Calculated properties

| Formula | System | Theory | Remark | Result |
|---|---|---|---|---|
| hydrogen-passivated Ge(100)-2×1 surface with one hydrogen atom on each dimer atom | etch step (*Ge)2(*GeH)GeH + HCl(g) → (*Ge)(*GeH)GeHCl + *GeH (HCl breaking the Ge-Ge back bond), 1.28 nm² surface cell | r2SCAN+rVV10 | - | product Ge-Cl bond length (new bond) 2.19 angstrom; product Ge-H bond length (new bond) 1.53 angstrom |
| (100) surface of Si0.5Ge0.5 in the 2×1 reconstruction with one Cl at each end of every dimer | etch step (*Ge)(*Si)(*SiCl)GeCl + Cl2(g) → (*Si)(*SiCl)GeCl2 + *GeCl (Cl2 breaking the Ge-Ge back bond), at the Ge that starts bonded to Cl at 2.16, Si at 2.40, Si at 2.47 and Ge at 2.44 Å, whose 2.44 Å bond breaks, 1.22 nm² cell | r2SCAN+rVV10 | one random arrangement of the alloy | length of the new Ge-Cl bond in the product (shorter of two) 2.21 Å; length of the new Ge-Cl bond in the product (longer of two) 2.25 Å |